formula; case; theory; remark; Zn 2p core-level shift (CLS) from the mean Zn binding energy in the pristine film [eV]
InGaZnO4 in the amorphous phase; "Zn atom (neighbours O at 1.86, 2.07 and 2.10 Å; H at 1.59 Å; nearest metal Ga at 2.72 Å; 1.59 Å from the defect) at interstitial H (charge -1; as H on metal; nearest metals Zn at 1.6 Å, Zn at 1.7 Å, Ga at 2.5 Å, Ga at 2.8 Å and In at 3.5 Å)"; r²SCAN ΔSCF; "not checked against measurements; a learned potential made the glass; usually not the lowest form at this charge; includes a lasting rearrangement of the glass; without the cell's charged background, about 0.2 eV higher per unit of positive charge"; 0.52